DFT results

r2SCAN run on cubic Th3Pd3Sb4 (space group I-43d, no. 220), elements: metals finished: minimum site-exchange energy of two unlike atoms = 5.98 eV
r2SCAN run on cubic NiAg27Al4 (space group Pm-3m, no. 221) finished: shear elastic modulus = 30 GPa, E = 83 GPa
LDA against the same mixture relaxed again run on rhombohedral Ta6Au2C3 (space group R-3m, no. 166), compare: mixture finished: ΔE_LDA vs. competing-phase mixture = -3 meV per atom
r2SCAN run on rhombohedral HfW2C2 (space group R-3m, no. 166) finished: shear elastic modulus = 160 GPa, E = 409 GPa
PBEsol run on trigonal Mg3Cu3Be (space group P3m1, no. 156) finished: magnetization M = 0.00 μB per atom
r2SCAN run on monoclinic Si7C7H9 (space group Cm, no. 8) finished: heat of formation = -0.20 eV per atom
r2SCAN run on Nb2Sn2C (space group P63/mmc) finished: heat of formation = -0.33 eV per atom
r²SCAN+rVV10 run on orthorhombic RbAgHfTe3 (space group Cmcm, no. 63) finished: heat of formation = -0.87 eV per atom